First-principles data

3C-SiC in F-43m, Co on Si's site, 3C polytype, charge -2, spin 3/2, about Td symmetry, nucleus: C with 4 Si at 1.87 to 1.90 Å, 4.77 Å from the atom with the most spin, mean of 12 alike; r2SCAN on HSE06 geometries; net spin on the atom (in its Voronoi cell): 0.010 electrons
IrO2 in P4_2/mnm, argon trapped by the oxygen vacancy, Ar coordinated by 3 Ir and 6 O; RPBE on rescaled r2SCAN geometries (remark: not checked against measurements); binding energy of interstitial Ar to the vacancy (positive if they attract, without zero-point energy): 3.88 eV; binding energy of interstitial Ar to the vacancy (positive if they attract, with zero-point energy from r2SCAN): 3.89 eV
Mo in Im-3m, ordered Te-for-Mo substitution (1 per 16 Mo sites), charge-neutral Mo15Te cell with Pm-3m symmetry, uniaxial tensile loading along [100], all other stress components relaxed to zero; r2SCAN; volume change (at 1% tensile strain): 0.4 %; volume change (at 2.5% tensile strain): 1.0 %; volume change (at 5% tensile strain): 2.0 %; volume change (at 7.5% tensile strain): 3.0 %; volume change (at 10% tensile strain): 3.8 %; volume change (at 12.5% tensile strain): 4.4 %
amorphous In-Ga-Zn oxide (In:Ga:Zn = 1:3:2), Ga atom (bonded to 5 O; 3.56 Å from the defect) at interstitial H (charge +1; as a hydroxyl; nearest metals Ga at 2.3 Å, Ga at 2.4 Å, Zn at 2.5 Å, Zn at 2.9 Å and Ga at 3.1 Å); r2SCAN (remark: such values missed their lab check; a learned potential made the glass; includes a lasting rearrangement of the glass); quadrupole coupling C_Q of ⁷¹Ga: 10.4 MHz; field-gradient asymmetry η: 0.39
the aqueous equilibrium [Sn(C6H4O2)(OH)2(H2O)2] ⇌ [Sn(C6H4O2)(OH)3(H2O)]⁻ + H⁺, ligand, in any protonation state: catecholate; ωB97M-V/C-PCM//B3LYP-D4 with no outer waters and a literature proton hydration energy (remark: the same calculation in ωB97M-V/SMD missed its lab check); pKa at 25 °C: 0.3
α-AlF3(01-12) at its sixfold site, reaction Al* + F* + Zn(C2H5)2(g) → Al(C2H5)* + ZnF(C2H5)(g) at a top Al atom (originally bonded to 6 F), 1.92 nm² cell; ωB97M-V//r2SCAN+rVV10 (remark: not checked against measurements); reaction energy of the ligand's uptake: 0.83 eV
non-polar orthorhombic (Pbcn) HfO2 with La on 6.25% of the cation sites and compensating vacancies on 1.56% of the O sites, with the dopants filling adjacent cation planes in turn, normal to the polar phase's b axis, fully relaxed Hf30La2O63 supercell; r2SCAN+rVV10; effective coordination number of La: 6.5; mean bond length of La: 2.415 Å; effective coordination number of Hf: 5.8; mean bond length of Hf: 2.082 Å; effective coordination number of O: 2.9; mean bond length of O: 2.089 Å
organosilicate glass (SiCOH) with CH2 as a quarter of its bridges (modelled as Si32C16O48H32), reaction Si-O + H2S → Si-SH + H-O of one molecule with one Si-O bond, at one 1.63 Å bond picked for a low transition state, with the attacked Si bonded to 3 O and 1 C, and the leaving O to 2 Si at an angle of 138° to the bond, at the transition state; r2SCAN+rVV10 (remark: the glass is a bond-switching model); Bader charge of the attacked Si: 2.96 e; Bader charge of the leaving O: -1.46 e; Bader charge of the molecule's S: -0.60 e; Bader charge of the transferred H: 0.61 e
SH/H-terminated Ge(100)-(2×1) (one of each per dimer, all SH on the same side of the dimer row), band of the Mo-O stretch of O bonded to Mo (the higher in wavenumber of 2 such; one mode per cell) at the reacting site after the step S-H* + MoO2Cl2 → S-MoO2Cl* + HCl, 1.3 nm² surface cell; rev-vdW-DF2 (remark: the product may have lower forms); harmonic wavenumber: 973 cm-1
F-43m phase of AlAs with C-for-As substitution at 6.25% of the As positions (doping level 1.4×10²¹ cm⁻³), periodic charge-neutral doping, pristine r2SCAN lattice constants, SOC not included; TASK on r2SCAN geometries (remark: the same calculation in HSE06 missed its lab check); computed change in the band gap (undoped host with as many holes in jellium): 0.056 eV; optical effective mass (undoped host with as many holes in jellium): 0.579 m_e; unscreened plasma energy (undoped host with as many holes in jellium): 1.80 eV
Rh(111) surface carrying 4.0 adsorbed nitrogen atoms per nm², with no termination before adsorption, 0.75 nm² supercell; r2SCAN+rVV10 (remark: its electronic state is in doubt; r2SCAN+rVV10's magnetism here may be an artefact); mean Bader charge (added N bonded to 3 Rh, in an hcp hollow): -0.69 e; mean N-Rh bond length (added N bonded to 3 Rh, in an hcp hollow): 1.886 Å
HfZrO4 in Pc, C on O's site next to Ta on Hf's site, polar orthorhombic phase, Hf and Zr in alternate (001) planes, charge +3, on the O site with 2 Hf at 2.04 to 2.13 Å and 1 Zr at 2.17 Å; r2SCAN; Bader charge of O (one atom 1.6 Å from the defect's centre): -1.16 e; Bader charge of O (one atom 1.8 Å from the defect's centre): -1.21 e; Bader charge of O (one atom 2.3 Å from the defect's centre): -1.31 e; Bader charge of O (one atom 2.5 Å from the defect's centre): -1.32 e; Bader charge of Hf (one atom 2.9 Å from the defect's centre): 2.59 e; Bader charge of Zr (one atom 3.0 Å from the defect's centre): 2.65 e
hexagonal GaN, Mn_Ga–V_N complex, charge 0, spin 5/2, about Cs symmetry, nucleus: Ga with 4 N at 1.92 to 1.96 Å, 3.29 Å from the atom with the most spin, mean of 2 alike; r2SCAN on HSE06 geometries; quadrupole coupling eQVzz/h of ⁶⁹Ga: -7.37 MHz; net spin on the atom (in its Voronoi cell): 0.008 electrons
zinc blende SiGe in F-43m, point defect Ir_Si, an ordered alloy, charge 0, spin 1/2, about C3v symmetry, nucleus: Ir with 4 Ge at 2.38 to 2.39 Å, part of the defect and with the most spin; HSE06 (remark: transition-metal guests' couplings missed their lab check; the orbital term is left out, and may be large; the isotropic part lacks core polarization; in a test radical the isotropic part was over 25% off the all-electron value); axial ¹⁹³Ir hyperfine coupling b (A∥ = a + 2b): 25.0 MHz
wurtzite AlN, Ge_Al–Mg_Al complex, charge -1, spin 1/2, about C1 symmetry, nucleus: N with 3 Al at 1.87 to 1.89 Å and 1 Ge at 1.99 Å, 1.99 Å from the atom with the most spin; HSE06 (remark: this charge is never the stable one); net p spin on the atom (in its PAW sphere): 0.084 electrons
amorphous indium gallium oxide with an atomic In:Ga ratio of 2:1, O atom (neighbours Ga at 1.89 Å (which has 5 O), Ga at 1.90 Å (4 O), In at 2.18 Å (5 O)), no defects, quench #1, broadening = 1 eV, energy calibrated to expt. ZnO peak; LAK with a full core hole on r2SCAN geometries (remark: not checked against measurements; a learned potential made the glass); peak cross-section of the O K-edge absorption (1st of 3 peaks): 0.99 Mb; peak cross-section of the O K-edge absorption (2nd of 3 peaks): 1.03 Mb; peak cross-section of the O K-edge absorption (3rd of 3 peaks): 0.38 Mb
Ge4SeS3 in P-1, interstitial P, an ordered alloy, with the pure elements as reservoirs; HSE06 (remark: a lower state may be missing; not checked against measurements); formation energy with Fermi level in mid gap: 1.25 eV; most stable charge with Fermi level in mid gap: -1 e; formation energy with Fermi level at valence band top (charge +3): 1.21 eV; formation energy with Fermi level at valence band top (charge +1): 1.54 eV; formation energy with Fermi level at valence band top (charge -1): 2.07 eV
surface reaction CH3OH(ads) → CH3O(ads) + H(ads) on Cp-covered Ru(0001) (1.9 Cp nm⁻²), supercell area of 1.59 nm²; harmonic transition-state theory on optB88-vdW//rev-vdW-DF2 (remark: the same calculation in rev-vdW-DF2 missed its lab check on clean surfaces' barriers); log10 of the forward rate constant in s⁻¹ (200 °C): 9.2; log10 of the forward rate constant in s⁻¹ (300 °C): 9.8; log10 of the forward rate constant in s⁻¹ (400 °C): 10.2; log10 of the backward rate constant in s⁻¹ (300 °C, per site at unit coverages): 3.6
reaction SiH3CH3* → SiH2CH3* + H* on Si-terminated IrSi(011) (axes b < a < c) precovered with 2.5 CH2CHCH2 per nm², supercell area of 1.57 nm²; r2SCAN+rVV10//rev-vdW-DF2 (remark: the same calculation in rev-vdW-DF2 missed its lab check on clean surfaces' barriers); activation barrier from the adsorbed reactant: 0.20 eV; reverse activation barrier from the separately adsorbed products: 2.55 eV
H/Ge(001)-(2×1), H-covered everywhere but the reaction site, reaction SiH2Cl2(g) → SiH2Cl* + Cl* (dissociative adsorption; SiH2Cl goes to the Ge atom and Cl to the Sn atom) at neighbouring atoms of two dimers in one row (bare Ge and bare Sn), 2.56 nm² supercell; transition-state theory on rev-vdW-DF2//r2SCAN+rVV10 (remark: r2SCAN+rVV10 missed its lab check on barriers); log10 of the rate of crossing the barrier in s⁻¹ (from the gas at 1 Torr, per free site, 300 °C): -0.5; log10 of the rate of crossing the barrier in s⁻¹ (from the gas at 1 Torr, per free site, 400 °C): -0.2; log10 of the rate of crossing the barrier in s⁻¹ (from the gas at 1 Torr, per free site, 500 °C): 0.0; log10 of the rate constant of crossing the barrier in s⁻¹ (from the adsorbed state, 300 °C): 7.2; log10 of the rate constant of crossing the barrier in s⁻¹ (from the adsorbed state, 400 °C): 7.9; log10 of the rate constant of crossing the barrier in s⁻¹ (from the adsorbed state, 500 °C): 8.4
aqueous cleavage of the Ge-O bond of Ge(GeH3)3-OGeH3 (a cluster model of germanium's native oxide) by F⁻, associative attack at 1 molar etchant, with 3 more water molecules included explicitly; ωB97M-V/SMD//B3LYP-D4 (remark: this method missed its lab check); Gibbs energy of the reactant complex relative to the separated reactants (25 °C): 31.0 kJ/mol; Gibbs energy of the intermediate relative to the separated reactants (adduct, 25 °C): 39.1 kJ/mol; Gibbs energy of the product complex relative to the separated reactants (25 °C): 51.8 kJ/mol
an O vacancy near the interface of SiO2 on 4H-SiC(1-100), 1.3 Å into the amorphous SiO2 from interface 1, at a site bonded to 2 Si; r2SCAN (remark: one site in one model; a metastable level in HSE06; its rebonding leaves an atom further out short of a bond; not converged with the cell's size; the same calculation in HSE06 missed its lab check); transition level above valence band of 4H-SiC (+2/+1): 0.21 eV
amorphous indium gallium oxide with an atomic In:Ga ratio of 1:5, O atom (bonded to 1 In and 2 Ga at 1.84 to 2.04 Å), defect-free, melt-quenched sample 3; LAK on r2SCAN geometries (remark: such values missed their lab check; a learned potential made the glass); quadrupole coupling C_Q of ¹⁷O: 4.68 MHz
amorphous indium gallium oxide with an atomic In:Ga ratio of 1:2, O atom (of a hydroxyl; neighbours Ga at 1.90 Å (which has 3 O), Ga at 1.94 Å (5 O); H at 0.973 Å; 0.97 Å from the defect) at interstitial H (charge -1; as a hydroxyl; nearest metals Ga at 2.5 Å, Ga at 2.6 Å, In at 2.8 Å, In at 3.0 Å and In at 3.1 Å); r2SCAN (remark: not checked against measurements; a learned potential made the glass; metals trap two of the electrons, and in HSE06 such forms are almost never as stable as charge +1; includes a lasting rearrangement of the glass; without the cell's charged background, about 0.2 eV higher per unit of positive charge; with the core hole its sign may differ); initial-state O 1s binding-energy shift (relative to its element's mean in the defect-free film): 0.46 eV; initial-state O 1s binding-energy shift (relative to the same atom without the defect): 1.42 eV